According to PBEsol on HSE06 geometries, Ir replacing Si in 4H-SiC (4H polytype, charge 0, spin 1/2, on the hexagonal site of Si, about Cs symmetry, nucleus: Si with 4 C at 1.88 to 1.90 Å, 3.1 Å from the atom with the most spin, mean of 2 alike) has a spin density integrated over the atom's Voronoi cell of 0.008 electrons.
According to PBEsol on HSE06 geometries, Si on Hf's site next to W on Hf's site in monoclinic HfO2 (P21/c) (charge 0, spin 1, about C1 symmetry, nucleus: Hf with 7 O at 2.07 to 2.30 Å, 3.33 Å from the atom with the most spin) has a spin density integrated over the atom's Voronoi cell of 0.009 electrons.